HSE06 ΔSCF predicts that a Si atom (bonded to 3 O at 1.60 to 1.64 Å and 1 Si at 2.28 Å; 2.6 Å from the defect's centre; 2.5 Å into the amorphous SiO2 from the interface) at an O vacancy (charge 0; 1.3 Å into the amorphous SiO2 from the interface) in a stack of amorphous SiO2 on β-Ga2O3(-201) (remark: atoms' shifts narrowly missed their lab check; one small model of the interface; the frozen core made Si's shifts 12% too large in test molecules) has an EB − ⟨EB⟩ for Si 2p (average taken inside the amorphous SiO2 without the defect) of -1.96 eV. ωB97M-V//ωB97X-D3(BJ) predicts that the gas-phase reaction Hf(MeCp)2(CH3)2 + cyclo[CH2SiH2CH2SiH2] → Hf(CH2SiH2CH2SiH2(cyclo[CHCHCHCHC(CH3)]))(MeCp)(CH3)2 (second reactant: a molecular model of a carbosilane ring of two Si; surface modeled: a low-k organosilicate) (remark: another of the model's groups binds in the highest saddle, which may lie too low) has an Eckart transmission coefficient for the highest-energy transition state at 100 °C of 1, an Eckart transmission coefficient for the highest-energy transition state at 200 °C of 1, an Eckart transmission coefficient for the highest-energy transition state at 300 °C of 1 and an Eckart transmission coefficient for the highest-energy transition state at 400 °C of 1. DD-PBE0 on HSE06 geometries gives aluminum-site technetium in corundum (alumina) (charge 0, spin 1, about C1 symmetry, nucleus: Al with 6 O at 1.85 to 1.98 Å, 3.51 Å from the atom with the most spin) a ²⁷Al CQ of 1.89 MHz and a net spin within the atom's Voronoi cell of 0.003 electrons. rev-vdW-DF2 gives the reaction MoH2Cp2* → MoHCp2* + H* on Mo(110) precovered with 10.3 CO per nm² (1.75 nm² cell) (remark: this method missed its lab check on clean surfaces' barriers) a change in transition-state energy from the clean surface, with both energies relative to the gas of 3.09 eV. LDA predicts that layered hexagonal (held flat) ZnO with Ca on 41.7% of the cation sites (stress-free, one quasi-random Zn28Ca20O48 cell) (remark: not checked against measurements) has a total energy difference with respect to the wurtzite phase of 27.5 meV per formula unit. BEEF-vdW on rescaled rev-vdW-DF2 geometries gives Ga in place of one N atom 2.4 Å below the N-terminated ε-TaN(10-11) surface (remark: the same calculation in rev-vdW-DF2 missed its lab check on pure metals) an E_f(Ga_N), Ga reference GaH3(g) − 3/2 H2, removed N to NH3(g) − 3/2 H2 of 4.80 eV and a ΔE_seg (this site minus the equivalent site at 4.8 Å depth) of -0.82 eV. r2SCAN+rVV10 predicts that the ligand transfer F* + AlCl2(CH3) → Cl* + AlFCl(CH3), which hands Cl to a top Zr atom (originally bonded to 6 F) on β-ZrF4 (-111) surface (1.80 nm² cell) (remark: this method missed its lab check on barriers; a higher saddle may lie on the way) has an intrinsic activation energy (relative to the adsorbed reactant) of 0.64 eV, an apparent activation barrier relative to the separated reactants of -1.06 eV, a reverse activation barrier relative to the adsorbed products of 0.37 eV and an overall energy barrier, desorption included (largest energy rise from any state to any later state) of 1.73 eV. RPBE on r2SCAN geometries predicts that Nb on Ni's site in amorphous Ni55W45 (mean over sites) (remark: not checked against measurements; a learned potential made the glass; only 2 sites gave a value; sites were chosen for an easy hop of the host's atom) has a binding energy to a neighboring Ni vacancy (positive = attractive) of 0.23 eV. r2SCAN+rVV10 predicts that (001)-oriented m-HfO2 (P21/c) between two platinum (110) electrodes shorted to each other (8 cation planes thick, clamped to the polar phase's lattice, twofold axis a along the polar phase's long axis, fcc Pt strained to fit the film, abrupt single-domain model, at the narrower of its two interfaces) (remark: not checked against measurements; the electrode is strained by up to 6.2%; an electrode reconstructed) has a surface density of contacts between the film's O and the electrode's Pt of 7.6 per nm², a shortest O(film)–Pt(electrode) distance of 2.06 Å, a mean contact distance d(O_film–Pt_electrode) of 2.13 Å, a surface density of contacts between the film's Hf and the electrode's Pt of 19.1 per nm², a shortest Hf(film)–Pt(electrode) distance of 2.66 Å and a mean contact distance d(Hf_film–Pt_electrode) of 3.19 Å. r²SCAN gives a Zn atom (bonded to 4 O; 3.24 Å from the defect) at an O vacancy holding two H (charge +2; as one H on metal and a hydroxyl; the missing O was bonded to 2 In and 2 Zn; nearest metals In at 1.9 Å, Zn at 2.1 Å, Zn at 2.2 Å, Ga at 3.1 Å and In at 3.2 Å) in amorphous In-Ga-Zn oxide (In:Ga:Zn = 1:1:4) (remark: such values missed their lab check; a learned potential made the glass) a nuclear quadrupole coupling constant C_Q of ⁶⁷Zn of 39.2 MHz and an EFG asymmetry parameter η of 0.42. RPBE gives the Cu_Al substitutional defect at the Al3Sc(111)/Ru(0001) coincidence-lattice interface (one solute atom per 0.87 nm², matched at 3:13 surface cells, rotated by 16.1°, Ru strained by 2.7% and 2.7%) (remark: the same calculation in r2SCAN missed its lab check; an idealized interface, with no sites tried inside the Ru; the conductor would break within itself first) a change in Griffith work of interfacial separation per solute atom (Rice-Wang, negative if embrittling), solute on the Al3Sc fracture surface of 0.32 eV. RPBE//rev-vdW-DF2 gives H2 on the Al/Rh-terminated (110) surface of RhAl at an initial CH3 coverage of 8.9 nm⁻² (1.01 nm² cell) (remark: the same calculation in rev-vdW-DF2 missed its lab check on clean surfaces; it may split as it lands; it binds differently on the clean surface) a shift in adsorption energy vs. the clean surface (positive if weaker) of 0.32 eV.